First-principles data

According to r²SCAN, orthorhombic AgAl (space group Cmcm, #63) has a D_calc of 6.700 g/cm^3, a nearest-neighbor distance averaged over all atoms of 2.621 angstrom, a length of lattice vector a of 2.984 angstrom, a unit-cell edge length c of 4.290 angstrom and an average Ag-site bond length (11 nearest neighbors) of 2.828 angstrom.
According to GGA-PBEsol, monoclinic PbSeTeZn (space group Cc, #9) has a D_calc of 7.009 g/cm^3, a nearest-neighbor distance averaged over all atoms of 2.597 angstrom, a length of lattice vector a of 8.737 angstrom, a unit cell dimension b of 10.89 angstrom, a unit-cell edge length c of 6.434 angstrom and a conventional-cell β of 132.2 °.
At the r²SCAN level, rhombohedral Ga₄Pd₂Sc (space group R3̄m, #166) shows a D_calc of 7.643 g/cm^3, a nearest-neighbor distance averaged over all atoms of 2.587 angstrom, a length of lattice vector a of 4.342 angstrom, a unit-cell edge length c of 21.42 angstrom and an average Pd-site bond length (11 nearest neighbors) of 2.781 angstrom.
According to r²SCAN, rhombohedral Al₃S₂ (space group R3̄m, #166) has a D_calc of 2.837 g/cm^3, a nearest-neighbor distance averaged over all atoms of 2.547 angstrom, a length of lattice vector a of 3.460 angstrom, a unit-cell edge length c of 24.58 angstrom and an average S-site bond length (6 nearest neighbors) of 2.565 angstrom.
At the rev-vdW-DF2 level, hexagonal S₄TiW (space group P6̄m2, #187) shows a D_calc of 5.413 g/cm^3, a nearest-neighbor distance averaged over all atoms of 2.422 angstrom, a length of lattice vector a of 3.237 angstrom, a unit-cell edge length c of 12.17 angstrom and an average Ti-site bond length (6 nearest neighbors) of 2.414 angstrom.
At the r²SCAN level, tetragonal AgCoIrTi (space group P4₂22, #93) (remark: doubtful) shows a D_calc of 11.47 g/cm^3, a nearest-neighbor distance averaged over all atoms of 2.612 angstrom, a length of lattice vector a of 6.316 angstrom, a unit-cell edge length c of 5.905 angstrom and an average Ag-site bond length (8 nearest neighbors) of 2.732 angstrom.
At the GGA-PBEsol level, In4CSeS (space group Imma) shows a D_calc of 5.923 g/cm^3, a nearest-neighbor distance averaged over all atoms of 2.478 angstrom, a length of lattice vector a of 7.483 angstrom, a unit cell dimension b of 12.34 angstrom, a unit-cell edge length c of 7.071 angstrom and an In-site bond distance averaged over the first neighbor shell of 2.717 angstrom.
According to r²SCAN, tetragonal Ge₂Pb₃Sn (space group I4̄m2, #119) has a D_calc of 7.215 g/cm^3, a nearest-neighbor distance averaged over all atoms of 2.767 angstrom, a length of lattice vector a of 4.525 angstrom and an average Pb-site bond length (4 nearest neighbors) of 2.893 angstrom.